Relaxed structures from a DFT study of interstitial H near the interface of amorphous SiO2 on β-Ga2O3(010)

They can include metastable forms and reference structures, such as a clean host or a free molecule. Learned potentials proposed many of the starting structures, and made any amorphous part.

A periodic cell (Ga128HO352Si80, charge -1), relaxed in HSE06:
561
Lattice="9.5114 11.2917 0 -14.9839 11.2917 0 0 0 24.9266" pbc="T T T"
O -1.585 14.289 0.104
O 1.186 3.112 0.171
O -3.554 5.097 0.306
O -4.947 13.931 0.362
Ga -2.454 15.852 0.427
O -2.321 2.711 0.47
Ga -5.533 5.094 0.537
Ga -2.5 6.689 0.478
O -4.657 10.451 0.519
Ga 1.387 12.206 0.628
O -6.001 16.244 0.648
Ga -8.144 16.571 0.588
Ga 0.072 4.459 0.652
Ga -10.934 12.158 0.677
O -9.538 15.526 0.723
O -7.66 7.012 0.801
O 4.821 7.102 0.829
O -3.892 8.025 0.768
O -8.276 9.606 0.804
O 4.198 9.61 0.819
O 3.378 12.579 0.79
O -8.849 12.663 0.808
O 2.554 15.395 0.801
Ga -5.197 17.983 0.779
Ga 2.76 6.134 0.93
O 0.44 8.742 0.936
O 7.807 10.763 0.925
Ga -2.09 11.118 0.922
O -1.609 17.379 0.949
O -6.59 19.263 0.929
Ga -6.694 10.383 0.989
O -12.834 11.934 1.042
O -0.475 11.899 0.999
O -2.241 20.046 1
Ga 5.938 10.478 1.133
Ga -14.551 11.252 1.069
O 0.903 5.967 1.151
Ga 0.135 17.715 1.239
O -1.597 6.803 2.073
O -3.443 15.473 2.055
Ga 0.377 7.417 2.197
Ga -9.351 9.556 2.232
O -2.238 9.748 2.17
O -2.706 12.396 2.239
Ga -10.457 15.139 2.194
O -0.816 4.075 2.258
O -5.344 5.894 2.284
O 2.473 7.644 2.315
Ga 2.915 9.452 2.258
O 1.873 10.91 2.322
O -10.463 10.974 2.344
O -11.19 13.446 2.311
O 1.045 13.386 2.338
Ga -5.229 14.792 2.334
Ga 1.708 15.107 2.312
O -4.19 18.134 2.272
Ga -2.312 18.757 2.289
O -4.923 21.112 2.261
O 0.01 1.26 2.372
Ga -2.558 3.352 2.423
O 3.219 5.129 2.416
Ga -6.595 7.217 2.408
O -5.928 8.937 2.365
O 6.349 8.995 2.447
Ga -7.885 12.843 2.392
Ga 4.281 12.834 2.404
Ga -0.874 13.035 2.405
O -7.121 14.51 2.412
O 5.052 14.508 2.389
O -7.983 17.23 2.361
Ga -6.694 20.496 2.448
Ga 5.715 7.238 2.459
O -9.807 7.728 2.526
Ga -3.993 9.076 2.472
O -6.634 11.488 2.503
Ga -13.094 13.093 2.454
O 0.442 16.435 2.518
O 5.535 11.511 2.6
Ga -2.428 6.551 3.712
Ga -1.092 9.913 3.683
Ga -3.744 12.196 3.711
Ga -2.466 15.623 3.65
Ga -3.79 21.258 3.744
Ga -1.017 0.924 3.818
O 1.552 3.008 3.847
Ga 0.267 4.313 3.754
Ga -5.038 4.577 3.77
O -3.059 4.807 3.772
O 0.055 8.495 3.754
O 3.953 9.602 3.836
O -8.295 9.656 3.84
O -4.426 10.451 3.847
Ga 1.549 11.935 3.849
O -4.899 13.614 3.759
O -1.236 14.256 3.769
O -9.553 15.288 3.833
Ga -7.73 15.855 3.773
O -5.726 16.144 3.779
Ga -5.155 17.915 3.841
O -2.289 2.237 3.881
O 0.892 6.046 3.891
Ga 2.888 6.319 3.889
O -7.525 6.944 3.939
O 4.738 6.943 3.944
O -3.681 7.894 3.861
Ga -6.47 10.226 3.933
O 7.818 10.487 3.938
O -12.683 11.731 3.907
O -0.447 11.67 3.852
Ga -10.678 11.996 3.875
O -8.864 12.613 3.916
O 3.331 12.619 3.939
O 2.656 15.286 3.9
O -1.852 17.364 3.861
O -6.394 19.261 3.87
O -2.634 19.851 3.857
Ga 5.776 10.219 4.001
Ga 0.137 17.623 4.025
O -3.412 15.378 5.227
O -0.713 4.047 5.296
O -1.472 6.731 5.282
Ga 0.376 7.334 5.328
O -2.049 9.707 5.279
O -2.782 12.379 5.288
Ga -13.188 13.035 5.336
Ga -0.964 13.013 5.292
O -7.211 14.495 5.342
Ga -5.24 14.762 5.305
O -4.769 21.034 5.334
O -0.035 1.125 5.369
Ga -2.55 3.449 5.367
O 3.18 5.134 5.4
O -5.251 5.711 5.353
Ga -6.472 7.069 5.443
O -9.878 7.636 5.439
O 2.359 7.622 5.375
O -5.907 8.856 5.377
O 6.333 8.853 5.417
Ga -3.896 9.117 5.37
Ga -9.27 9.405 5.362
Ga 2.969 9.377 5.369
O 1.734 10.734 5.383
O -10.498 10.763 5.395
O -6.645 11.373 5.448
Ga 4.365 12.748 5.443
Ga -7.849 12.755 5.429
O -11.203 13.3 5.376
O 1.002 13.275 5.363
O 4.99 14.487 5.374
Ga 1.645 15.035 5.429
Ga -10.57 15.066 5.367
O -7.965 17.006 5.351
O -4.186 18.063 5.383
Ga -2.355 18.675 5.389
Ga -6.621 20.436 5.391
Ga 5.778 7.059 5.455
O 5.55 11.356 5.495
O 0.412 16.403 5.468
O -2.287 2.201 6.828
O 1.551 2.901 6.83
Ga 0.312 4.247 6.801
O -3.031 4.731 6.823
Ga -2.472 6.507 6.816
O -3.669 7.9 6.828
Ga -1.057 9.867 6.833
Ga -3.778 12.158 6.812
O -4.988 13.517 6.771
O -1.211 14.177 6.782
Ga -2.411 15.56 6.75
Ga -7.749 15.788 6.85
O -5.745 16.032 6.813
Ga -1.046 0.868 6.872
Ga -5.034 4.491 6.861
O 0.899 5.996 6.887
Ga 2.914 6.27 6.928
O 0.115 8.467 6.882
O -8.293 9.568 6.921
O 3.935 9.552 6.93
Ga -6.441 10.133 6.904
Ga 5.793 10.117 6.94
O -4.407 10.406 6.863
O 7.83 10.412 6.906
O -0.452 11.647 6.876
O -12.679 11.668 6.91
Ga -10.711 11.925 6.907
Ga 1.512 11.899 6.896
O -8.892 12.508 6.923
O 3.319 12.498 6.935
O -9.6 15.22 6.941
O -1.833 17.309 6.9
Ga -5.214 17.813 6.889
O -6.407 19.205 6.854
Ga -3.784 21.184 6.882
O -7.464 6.863 6.97
O 4.778 6.859 6.974
O 2.628 15.208 6.979
Ga 0.183 17.576 6.985
O -2.596 19.795 6.951
Ga -0.971 12.992 8.244
Ga -2.508 3.327 8.324
O -0.675 3.947 8.313
Ga -3.907 9.087 8.332
O -2.755 12.277 8.344
Ga -13.205 12.993 8.282
O -7.231 14.379 8.31
O 4.995 14.369 8.332
Ga -5.226 14.637 8.284
O -3.398 15.263 8.269
O -0.012 0.99 8.392
O 3.145 5.085 8.44
O -5.155 5.671 8.388
O -1.499 6.63 8.38
Ga 0.351 7.232 8.416
O -9.895 7.597 8.438
O 2.333 7.583 8.413
O -5.919 8.823 8.394
O 6.319 8.817 8.421
O -2.051 9.628 8.373
O -6.68 11.334 8.416
O 5.544 11.322 8.443
O -7.879 16.974 8.378
O -4.227 17.939 8.434
Ga -6.649 20.383 8.358
O -4.791 20.93 8.412
Ga -6.416 7.009 8.5
Ga 5.822 7.001 8.505
Ga 2.93 9.346 8.465
Ga -9.299 9.365 8.46
O 1.712 10.731 8.472
O -10.509 10.753 8.48
Ga -7.928 12.67 8.472
Ga 4.297 12.659 8.478
O -11.226 13.297 8.463
O 0.999 13.286 8.455
O 0.408 16.376 8.471
Ga -2.377 18.538 8.454
Ga -10.536 15.085 8.569
Ga 1.698 15.072 8.605
O -3.732 7.799 9.748
O -5.656 15.856 9.737
O -2.154 2.086 9.834
O 1.438 2.748 9.819
Ga 0.278 4.161 9.846
O -2.928 4.554 9.754
O -4.427 10.36 9.85
O -4.87 13.397 9.799
O -1.315 14.041 9.78
Ga -2.453 15.474 9.807
O -6.468 19.092 9.775
Ga -4.884 4.348 9.871
O 0.886 5.879 9.924
Ga 2.882 6.282 9.949
Ga -2.541 6.38 9.874
Ga -1.076 9.692 9.934
Ga -6.456 10.137 9.853
Ga 5.774 10.128 9.878
O 7.808 10.355 9.883
Ga -10.786 12.016 9.939
Ga -3.708 12.033 9.904
Ga 1.442 11.993 9.932
Ga 8.534 12.026 9.942
Ga -7.615 15.652 9.856
O -1.838 17.188 9.92
Ga -5.277 17.677 9.917
O -7.457 6.886 9.988
O 4.777 6.875 9.991
O -0.067 8.209 10.016
O -8.315 9.609 9.989
O 3.916 9.595 9.993
O -12.699 11.466 9.99
O -0.465 11.46 9.976
O -8.961 12.502 9.998
O 3.264 12.488 10.003
O -9.459 15.407 10.04
Ga 0.154 17.592 9.973
Ga -3.815 20.993 9.969
O 2.78 15.4 10.071
O -2.794 19.517 10.054
Ga -0.979 12.921 11.232
O -7.116 14.384 11.204
O 5.12 14.368 11.22
Ga -2.523 3.173 11.303
O 3.486 5.036 11.321
Ga -6.935 5.745 11.346
O 2.376 7.527 11.319
O -9.863 7.551 11.334
Ga -4.115 8.748 11.288
Ga -13.214 12.903 11.265
Ga -5.246 14.487 11.27
O 0.754 16.355 11.334
Ga -9.688 17.022 11.349
Ga -6.864 20.041 11.311
O -0.647 3.795 11.43
O -5.005 5.703 11.38
O -2.343 9.573 11.378
O -11.375 13.152 11.41
O 0.858 13.154 11.388
O -3.373 15.113 11.397
O -7.759 16.999 11.378
O -5.088 20.866 11.41
O -5.927 9.177 11.495
O 6.302 9.162 11.515
O -6.831 11.42 11.477
O 5.394 11.402 11.507
Ga -7.997 12.853 11.549
O 0.06 0.808 11.6
Ga 0.583 7.131 11.643
Ga -9.187 9.206 11.599
Ga 3.052 9.18 11.601
O -2.669 12.098 11.577
Ga 4.23 12.838 11.555
O -2.392 6.167 11.68
O -5.151 17.425 11.716
Ga -2.144 18.457 11.663
O -10.636 10.348 11.891
O 1.606 10.331 11.871
Ga -11.538 14.791 12.187
Ga 0.712 14.796 12.158
Si -3.826 6.238 12.46
Si -2.251 10.755 12.484
O -1.094 14.442 12.516
Si -6.594 17.518 12.477
Si -4.999 22.052 12.511
O 1.644 3.131 12.552
Si -6.682 10.184 12.565
Si 5.547 10.163 12.591
O -0.065 8.449 12.736
Si -2.433 15.417 12.748
Si 0.299 4.102 12.778
O 0.604 5.647 12.761
O -4.115 7.764 12.814
O -2.133 16.962 12.752
O -6.863 19.049 12.832
O -2.8 19.766 12.761
O -2.436 2.315 12.906
O -0.717 11.027 12.893
O -12.97 11.053 12.891
O -5.155 13.622 12.871
O 4.154 9.526 12.994
O -8.074 9.554 12.98
Si -11.726 9.925 13.032
Si 0.524 9.897 13.018
O -9.061 12.852 12.983
O 3.165 12.855 12.988
O 5.082 6.241 13.113
O -7.147 6.288 13.096
O -3.228 10.434 13.684
O -10.384 15.035 13.731
O 1.87 15.068 13.684
O -5.967 21.735 13.719
O -3.738 5.293 13.761
O 6.421 10.64 13.838
O -5.817 10.678 13.808
O -6.534 16.567 13.771
O -0.383 3.448 14.082
O -3.113 14.767 14.054
Si -9.253 13.822 14.205
Si 2.995 13.864 14.182
Si -1.729 2.564 14.313
Si -4.448 13.868 14.278
Si -10.427 16.677 14.326
Si 1.813 16.706 14.282
O 1.024 9.943 14.558
O -11.265 9.992 14.582
Si -4.463 10.897 14.641
O -7.906 14.543 14.629
O 4.351 14.582 14.577
Si 7.77 10.877 14.678
O 3.02 5.54 14.832
O 0.27 16.859 14.765
O -1.472 1.129 15.039
Si -3.955 4.28 14.987
O -4.167 12.435 14.997
Si -6.698 15.545 14.997
O -2.65 3.421 15.318
O -5.377 14.702 15.293
O -9.926 13.074 15.44
O 2.311 13.161 15.435
O -6.724 5.437 15.538
O -9.438 16.733 15.569
O -1.452 18.794 15.604
O 1.303 7.476 15.661
Si -11.04 9.108 15.911
Si 1.25 9.095 15.909
O -4.579 9.97 15.94
O 7.678 9.943 15.975
Si -0.388 17.64 16.038
Si 2.358 6.317 16.108
O -5.247 7.451 16.326
O -4.317 5.04 16.357
O -7.026 16.302 16.374
O -7.946 18.712 16.425
O 2.666 9.539 16.546
O -9.628 9.559 16.55
Si -5.632 5.928 16.616
O -7.092 9.298 16.592
O -8.636 7.131 16.696
O 5.194 9.261 16.669
Si -8.338 17.182 16.662
O 3.62 7.102 16.771
Si 6.76 8.941 16.845
Si -5.527 8.965 16.768
O -12.15 9.423 17.045
O 0.145 9.467 17.029
Si -10.348 13.265 16.974
Si 1.887 13.359 16.964
O 1.677 5.242 17.138
O -11.87 12.747 17.083
O 0.381 12.805 17.078
O -1.056 16.569 17.075
Si 3.822 8.65 17.224
Si -8.446 8.671 17.178
O -10.248 14.824 17.405
O 1.942 14.917 17.403
O -9.405 12.424 17.979
O 2.869 12.546 17.955
O -6.16 5.669 18.127
O -8.852 16.865 18.165
O -5.258 9.056 18.337
O -1.908 13.122 18.336
O 0.838 1.864 18.357
O -1.684 2.084 18.396
O 7.055 9.059 18.409
O -4.439 13.28 18.356
O -3.383 10.863 18.479
O 8.853 10.924 18.532
Si -12.629 12.659 18.505
Si -0.371 12.703 18.501
O -6.985 13.152 18.52
O 5.275 13.35 18.497
Si -12.263 9.651 18.648
Si -0.005 9.681 18.628
O -3.252 16.647 18.612
Si -1.645 16.784 18.591
Si 1.14 5.434 18.68
Si -9.665 15.587 18.726
Si 2.529 15.698 18.711
O -0.468 5.359 18.783
O -8.535 8.599 18.797
O 3.711 8.616 18.843
Si -3.214 12.411 18.925
O -1.172 18.285 18.921
Si -0.478 1.183 18.963
O 1.643 6.922 18.997
O -12.708 11.147 19.008
O -0.361 11.194 19.019
O -1.202 8.714 19.075
Si 3.812 13.119 19.139
Si -2.934 2.65 19.237
Si -8.451 12.964 19.173
Si -5.696 13.856 19.179
O -5.58 15.46 19.16
O -3.846 19.906 19.182
O -2.782 4.249 19.374
Si -4.396 9.925 19.35
Si 7.918 9.93 19.426
O 1.325 9.387 19.492
O -10.88 9.469 19.461
O -11.832 13.595 19.542
O 0.375 13.69 19.527
Si -9.887 8.207 19.611
O -8.839 14.491 19.581
O 3.377 14.624 19.568
Si 2.378 8.178 19.66
O -10.83 16.061 19.726
O 1.367 16.159 19.723
Si -4.435 16.459 19.706
O 1.663 4.408 19.824
O -1.129 15.784 19.761
Si -1.64 5.263 19.897
O -5.205 17.842 19.951
O -2.372 6.667 20.12
Si 3.049 3.726 20.319
Si -2.135 8.237 20.281
O -3.579 8.916 20.279
O -5.341 10.83 20.291
Si 0.246 15.117 20.291
Si -4.854 19.366 20.301
O -6.199 20.224 20.321
O 6.977 10.786 20.414
O -8.543 11.963 20.422
O 3.731 12.12 20.388
O -0.559 1.164 20.594
O -3.295 12.376 20.556
O -5.661 13.401 20.738
O 6.543 13.353 20.742
O -9.607 7.804 21.13
O -3.739 15.962 21.088
O 2.678 7.784 21.189
Si -4.799 12.097 21.179
Si 7.467 12.115 21.234
O -0.981 4.884 21.337
O -1.462 8.665 21.685
Si 2.962 11.769 21.767
O -10.737 12.217 21.849
O 1.5 12.418 21.762
O -4.21 19.462 21.767
O 2.941 10.181 21.945
Si -9.235 11.645 21.86
O -11.69 14.698 21.878
O 0.424 14.812 21.869
O -9.048 10.076 22.188
Si 2.628 8.714 22.504
Si -9.433 8.551 22.552
Si -3.747 15.497 22.623
O -4.957 11.784 22.703
Si 0.654 13.405 22.741
O -0.193 2.925 22.848
Si -1.151 4.21 22.778
O 7.359 11.901 22.775
Si -11.517 13.307 22.787
O -3.145 13.997 22.817
O -2.721 3.78 22.932
O -0.845 12.78 22.889
O 3.815 12.38 22.984
O -8.434 12.489 22.972
O -13.044 12.781 22.965
O -5.325 15.419 23.054
Si -1.95 8.742 23.205
O -8.22 7.693 23.255
O 1.221 8.523 23.272
O -3.516 9.241 23.336
Si -4.664 19.688 23.29
O -10.769 8.406 23.44
O -6.291 20.026 23.372
O 3.84 8.218 23.478
O -2.965 16.365 23.698
Si -2.034 13.33 23.796
Si 0.793 2.13 23.86
O -1.89 7.302 23.863
O -3.7 20.83 23.916
O -5.926 6.218 24.036
O -1.025 9.8 24.039
O -4.509 18.341 24.133
O -0.949 4.993 24.183
Si -6.993 7.387 24.224
O -10.898 13.494 24.234
O 1.296 13.52 24.183
O -7.771 17.768 24.159
O -6.071 8.761 24.281
O -7.369 14.417 24.32
Si -3.24 3.681 24.438
H 3.003 5.877 24.373
O -10.844 10.75 24.44
O -2.866 12.045 24.437
Ga -4.767 12.186 24.429
Si 4.33 12.781 24.413
Si -7.929 12.874 24.413
O 4.779 14.352 24.359
Si -7.34 19.301 24.366
O -0.099 0.89 24.466
O 6.251 8.905 24.455
Si -11.639 9.382 24.462
Si 0.575 9.465 24.461
O 1.536 10.727 24.466
Ga 7.541 12.16 24.532
Si -5.88 15.004 24.477
Si -4.503 9.052 24.571
Si 4.716 8.386 24.781
O -6.637 11.918 24.768
O 5.642 11.878 24.796
